ωB97M-V without VV10//ωB97X-D3(BJ) predicts that gaseous Ge(hmds) (name: (bis(trimethylsilyl)amido)germanium) has a permanent electric dipole moment of 0.83 D.
PBE0-D3(BJ) gives gaseous Ba(triaz)2 (triaz: 1,3-diisopropyltriazenido) a total dipole moment of 4.52 D, an energy of the highest-lying occupied molecular orbital of -5.59 eV, a calculated ε_LUMO − ε_HOMO of 4.59 eV, a ZPVE of 1064.7 kJ/mol, a standard entropy S° at 298 K of 710 J/(mol K) and a harmonic vibrational frequency of the most intense IR band of 1338 cm⁻¹.
scalar-relativistic r2SCAN predicts that an isolated Fe⁰–Cd⁰ atom pair (most stable electronic state found, plus sign indicates excess positive charge on the Cd side) has a μ(R = 0.3 Å) of 1.59 D, a μ(R = 0.35 Å) of 2.13 D, a μ(R = 0.4 Å) of 2.28 D, a μ(R = 0.45 Å) of 2.19 D, a μ(R = 0.5 Å) of 0.87 D and a μ(R = 0.6 Å) of -0.15 D.
PBE0-D3(BJ) gives gaseous Ge(EtCp)2 a total dipole moment of 0.13 D, an energy of the highest-lying occupied molecular orbital of -5.95 eV, a calculated ε_LUMO − ε_HOMO of 5.55 eV, a ZPVE of 733.0 kJ/mol, a standard entropy S° at 298 K of 529 J/(mol K) and a harmonic vibrational frequency of the most intense IR band of 804 cm⁻¹.
ωB97M-V without VV10//ωB97X-D3(BJ) predicts that gaseous C6H5Br (name: bromobenzene) has a permanent electric dipole moment of 1.72 D and a mean static electronic polarizability ⟨α⟩ of 13.6 Å³.
ωB97M-V without VV10//ωB97X-D3(BJ) gives gaseous RhBr(CO)3 (name: bromotricarbonylrhodium) a permanent electric dipole moment of 3.40 D.
PBE0-D3(BJ) gives gaseous CH3CH2CHCH2 a dipole moment (magnitude) of 0.52 D, a highest occupied molecular orbital (HOMO) level of -7.34 eV, a calculated HOMO–LUMO separation of 7.23 eV, a zero-point vibrational energy of 285.4 kJ/mol and a standard entropy S° at 298 K of 292 J/(mol K).
ωB97X-D3(BJ) gives gaseous W(OH)2F4 a magnitude of the dipole moment of 3.25 D.
PBE0-D3(BJ) predicts that gaseous Cu(hfac)2(OMe2) (hfac: hexafluoroacetylacetonato) has a total dipole moment of 2.60 D, an energy of the highest-lying occupied molecular orbital of -7.84 eV, a calculated ε_LUMO − ε_HOMO of 4.81 eV, a ZPVE of 569.3 kJ/mol, a standard entropy S° at 298 K of 834 J/(mol K) and a harmonic vibrational frequency of the most intense IR band of 1239 cm⁻¹.
scalar-relativistic r2SCAN gives an isolated Cr⁰–Ag⁰ atom pair (most stable electronic state found, plus sign indicates excess positive charge on the Ag side) a μ(R = 1.2 Å) of -0.80 D, a μ(R = 1.3 Å) of -0.65 D, a μ(R = 1.4 Å) of -0.90 D, a μ(R = 1.5 Å) of -1.19 D, a μ(R = 1.6 Å) of -1.44 D and a μ(R = 1.8 Å) of -1.57 D.
scalar-relativistic r2SCAN predicts that an isolated Ga⁰–Hg⁰ atom pair (most stable electronic state found, plus sign indicates excess positive charge on the Hg side) has a μ(R = 0.8 Å) of -1.58 D, a μ(R = 0.9 Å) of -0.55 D, a μ(R = 1 Å) of -1.24 D, a μ(R = 1.1 Å) of -0.77 D, a μ(R = 1.2 Å) of -0.52 D and a μ(R = 1.3 Å) of -0.16 D.
scalar-relativistic r2SCAN gives an isolated In⁰–Tl⁰ atom pair (most stable electronic state found, plus sign indicates excess positive charge on the Tl side) a μ(R = 0.4 Å) of -1.04 D, a μ(R = 0.45 Å) of 3.19 D, a μ(R = 0.5 Å) of 2.80 D, a μ(R = 0.6 Å) of 0.58 D, a μ(R = 0.7 Å) of -0.34 D and a μ(R = 0.8 Å) of -0.72 D.
scalar-relativistic r2SCAN predicts that an isolated Se⁰–Ru⁰ atom pair (most stable electronic state found, plus sign indicates excess positive charge on the Ru side) has a μ(R = 0.3 Å) of -0.66 D, a μ(R = 0.35 Å) of -1.97 D, a μ(R = 0.4 Å) of -0.93 D, a μ(R = 0.45 Å) of 2.22 D, a μ(R = 0.5 Å) of -2.30 D and a μ(R = 0.6 Å) of -2.18 D.
scalar-relativistic r2SCAN predicts that an isolated F⁰–Kr⁰ atom pair (most stable electronic state found, plus sign indicates excess positive charge on the Kr side) has a μ(R = 0.15 Å) of 0.32 D, a μ(R = 0.2 Å) of 0.06 D, a μ(R = 0.25 Å) of -0.81 D, a μ(R = 0.3 Å) of -0.47 D, a μ(R = 0.35 Å) of 0.06 D and a μ(R = 0.4 Å) of 0.40 D.
scalar-relativistic r2SCAN gives an isolated Rb⁰–Hg⁰ atom pair (most stable electronic state found, plus sign indicates excess positive charge on the Hg side) a μ(R = 0.8 Å) of -5.00 D, a μ(R = 0.9 Å) of -4.54 D, a μ(R = 1 Å) of -4.61 D, a μ(R = 1.1 Å) of -4.90 D, a μ(R = 1.2 Å) of -5.30 D and a μ(R = 1.3 Å) of -5.72 D.
PBE0-D3(BJ) predicts that gaseous [CaEt2]2 has a total dipole moment of 8.08 D, an energy of the highest-lying occupied molecular orbital of -4.29 eV, a calculated ε_LUMO − ε_HOMO of 2.96 eV, a ZPVE of 655.9 kJ/mol, a standard entropy S° at 298 K of 590 J/(mol K) and a harmonic vibrational frequency of the most intense IR band of 2892 cm⁻¹.
ωB97M-V without VV10//ωB97X-D3(BJ) gives gaseous GaCl2Br (name: bromodichlorogallium) a permanent electric dipole moment of 0.36 D.
PBE0-D3(BJ) predicts that gaseous Zr(tBu)Cl3 has a total dipole moment of 2.39 D, an energy of the highest-lying occupied molecular orbital of -7.17 eV, a calculated ε_LUMO − ε_HOMO of 5.07 eV, a ZPVE of 322.8 kJ/mol, a standard entropy S° at 298 K of 470 J/(mol K) and a harmonic vibrational frequency of the most intense IR band of 416 cm⁻¹.
ωB97M-V without VV10//ωB97X-D3(BJ) predicts that gaseous AlCl2(NH3) (name: amminedichloroaluminium) has a permanent electric dipole moment of 5.84 D.
ωB97M-V without VV10//ωB97X-D3(BJ) predicts that gaseous Mo(CO)5(N2) (name: pentacarbonyl(dinitrogen)molybdenum) has a permanent electric dipole moment of 1.95 D.
ωB97X-D3(BJ) gives gaseous RhH(SiH3)Cp(CO) a magnitude of the dipole moment of 3.00 D.
PBE0-D3(BJ) predicts that gaseous Li(OiPr) has a total dipole moment of 5.45 D, an energy of the highest-lying occupied molecular orbital of -5.78 eV, a calculated ε_LUMO − ε_HOMO of 4.75 eV, a ZPVE of 256.9 kJ/mol, a standard entropy S° at 298 K of 321 J/(mol K) and a harmonic vibrational frequency of the most intense IR band of 1283 cm⁻¹.
ωB97X-D3(BJ) predicts that gaseous SiHCl2NHNH2 has a magnitude of the dipole moment of 3.19 D.
PBE0-D3(BJ) gives gaseous Lu(NEt2)3 a total dipole moment of 3.36 D, an energy of the highest-lying occupied molecular orbital of -5.18 eV, a calculated ε_LUMO − ε_HOMO of 4.41 eV, a ZPVE of 1080.7 kJ/mol, a standard entropy S° at 298 K of 682 J/(mol K) and a harmonic vibrational frequency of the most intense IR band of 2927 cm⁻¹.
scalar-relativistic r2SCAN predicts that an isolated As⁰–Ba⁰ atom pair (most stable electronic state found, plus sign indicates excess positive charge on the Ba side) has a μ(R = 1.3 Å) of 3.51 D, a μ(R = 1.4 Å) of 1.74 D, a μ(R = 1.5 Å) of 2.42 D, a μ(R = 1.6 Å) of 3.20 D, a μ(R = 1.8 Å) of 2.94 D and a μ(R = 2 Å) of 4.83 D.
scalar-relativistic r2SCAN gives an isolated Tc⁰–Rh⁰ atom pair (most stable electronic state found, plus sign indicates excess positive charge on the Rh side) a μ(R = 0.7 Å) of -1.68 D, a μ(R = 0.8 Å) of -1.91 D, a μ(R = 0.9 Å) of -2.01 D, a μ(R = 1 Å) of -2.03 D, a μ(R = 1.1 Å) of -0.55 D and a μ(R = 1.2 Å) of -0.62 D.
scalar-relativistic r2SCAN gives an isolated La⁰–Os⁰ atom pair (most stable electronic state found, plus sign indicates excess positive charge on the Os side) a μ(R = 0.9 Å) of 1.51 D, a μ(R = 1 Å) of -0.51 D, a μ(R = 1.1 Å) of -2.38 D, a μ(R = 1.2 Å) of -3.79 D, a μ(R = 1.3 Å) of -4.63 D and a μ(R = 1.4 Å) of -5.12 D.
ωB97M-V without VV10//ωB97X-D3(BJ) predicts that gaseous B(NMe2) (name: (dimethylamido)boron) has a permanent electric dipole moment of 4.07 D.
ωB97M-V without VV10//ωB97X-D3(BJ) predicts that gaseous ZrCl2(OH) (name: dichloro(hydroxo)zirconium) has a permanent electric dipole moment of 2.95 D.
rev-vdW-DF2 gives gaseous IrF6 (from the crystal with space group Pnma, 4 formula units per primitive cell) a dipole moment magnitude of 0.00 D, a lowest harmonic vibrational frequency of 197 cm⁻¹ and an average Ir–F bond length of 1.874 angstrom.
ωB97M-V without VV10//ωB97X-D3(BJ) predicts that gaseous Ta(OMe) (name: methoxotantalum) has a permanent electric dipole moment of 1.93 D.
ωB97X-D3(BJ) gives gaseous Mo(NH2)F5 a magnitude of the dipole moment of 4.16 D.